Task: estimate the N12 result for AlHg$_2$CuSe$_4$ (space group I$\bar{4}$2m, no. 121).
Answer: ΔH$_f$ -0.34 eV atom⁻¹

Q: What does r2SCAN give for AuIn$_3$Sb$_4$ (space group I$\bar{4}$2m, no. 121)?
A: The unit-cell parameter a is 6.369 Å, the unit-cell edge length c is 13.28 Å, the calculated density is 6.342 g cm⁻³ and the mean nearest-neighbour distance is 2.738 Å.

Q: What does PBEsol give for InAl3PSb3 (space group Pmm2)?
A: The longitudinal sound velocity v$_l$ (polycrystalline) is 4.646 km s⁻¹, the transverse elastic wave velocity in the polycrystal is 2.550 km s⁻¹ and the Debye temperature (elastic) is 279.0 K.

Task: estimate the PBEsol result for Li$_2$CsKS$_2$ (space group P4mm, no. 99).
Answer: orientationally averaged refractive index in the long-wavelength limit 2.004 and birefringence (n$_e$ − n$_o$) -0.034

Q: What does r2SCAN give for HfZnN$_2$ (space group I$\bar{4}$2d, no. 122)?
A: The ΔH$_f$ is -1.16 eV atom⁻¹.

Q: What does vdW-DF-C09 give for PtV$_8$ (space group I4/mmm, no. 139)?
A: The DOS near E$_F$ (about ±0.2 eV) is 1.017 states/eV per atom.

Q: What does PBEsol give for CuIrAg$_4$ (space group I422, no. 97) (in the Mg$_4$IrCu lattice)?
A: The ρ × λ parallel to the c axis is 19.20 10⁻¹⁶ Ω m².

Q: What does HSE06 give for Ga$_2$FeSe$_4$ (space group P$\bar{4}$2m, no. 111) (remark: not the ground state)?
A: The theoretical VBM–CBM gap is 1.62 eV.